{"formula": "amorphous In-Ga oxide (In:Ga = 1:2)", "case": "Ga atom (bonded to 6 O; 3.60 Å from the defect) at interstitial H (charge +1; as a hydroxyl; nearest metals Ga at 2.4 Å, In at 2.5 Å, Ga at 2.6 Å, In at 2.7 Å and Ga at 2.8 Å)", "xc": "LAK on r²SCAN geometries", "remark": "such values missed their lab check; a learned potential made the glass", "C_Q(⁷¹Ga) [MHz]": -26.1}
{"formula": "amorphous Ga2O3 (a-Ga2O3)", "case": "Ga atom (bonded to 6 O; 3.28 Å from the defect) at an O vacancy holding two H (charge 0; as two H on metals; the missing O was bonded to 3 Ga; nearest metals Ga at 1.8 Å, Ga at 1.8 Å, Ga at 2.5 Å, Ga at 3.1 Å and Ga at 3.5 Å)", "xc": "r2SCAN", "remark": "such values missed their lab check; a learned potential made the glass", "C_Q(⁷¹Ga) [MHz]": 9.3, "EFG asymmetry parameter η": 0.34}
{"formula": "amorphous InGaZnO4 of low density (5.24 g/cm³)", "case": "Ga atom (bonded to 4 O at 1.81 to 1.85 Å), defect-free, quenched sample 5", "xc": "LAK on r²SCAN geometries", "remark": "such values missed their lab check; a learned potential made the glass", "C_Q(⁷¹Ga) [MHz]": 12.9}
{"formula": "non-crystalline In–Ga–Zn oxide with [In]:[Ga]:[Zn] = 1:3:2", "case": "Ga atom (bonded to 4 O at 1.83 to 1.90 Å) (the lower in coupling of 2 such), non-defective cell, melt-quench realization 1", "xc": "HSE06 on r²SCAN geometries", "remark": "such values missed their lab check; a learned potential made the glass", "C_Q(⁷¹Ga) [MHz]": -23.0}
{"formula": "non-crystalline In–Ga–Zn oxide with [In]:[Ga]:[Zn] = 1:4:1", "case": "Ga atom (bonded to 5 O; 2.78 Å from the defect) at an O vacancy holding two H (charge 0; as two H on metals; the missing O was bonded to 3 Ga; nearest metals Ga at 1.8 Å, Ga at 2.0 Å, Ga at 2.4 Å, Ga at 2.8 Å and Zn at 3.2 Å)", "xc": "r2SCAN", "remark": "such values missed their lab check; a learned potential made the glass; the sign means little, as η is near 1", "C_Q(⁷¹Ga) [MHz]": 9.3, "EFG asymmetry parameter η": 0.96}
{"formula": "non-crystalline In–Ga–Zn oxide with [In]:[Ga]:[Zn] = 2:2:1", "case": "Ga atom (bonded to 4 O at 1.85 to 1.87 Å), non-defective cell, melt-quench realization 6", "xc": "HSE06 on r²SCAN geometries", "remark": "such values missed their lab check; a learned potential made the glass", "C_Q(⁷¹Ga) [MHz]": 17.8}
{"formula": "non-crystalline In–Ga–Zn oxide with [In]:[Ga]:[Zn] = 1:2:1", "case": "Ga atom (bonded to 4 O and 1 H; to 4 O without the defect; 1.75 Å from the defect) at an O vacancy holding one H (charge -1; as H on metal; the missing O was bonded to 1 In, 2 Ga and 1 Zn; nearest metals Ga at 1.8 Å, In at 2.0 Å, In at 2.2 Å, Zn at 2.5 Å and In at 3.2 Å)", "xc": "LAK on r²SCAN geometries", "remark": "such values missed their lab check; a learned potential made the glass; the structure isn't a minimum in HSE06; metals trap two of the electrons, and in HSE06 such forms are almost never as stable as charge +1", "C_Q(⁷¹Ga) [MHz]": 11.8}